- GaBN2 (P-4m2): DFT-LDA volume 8.2 Å^3/atom
- tetragonal AlInSb2 (P-4m2), +2% (001) biaxial strain, out-of-plane dimension fixed: HSE calculated E_g^dir 0.887 eV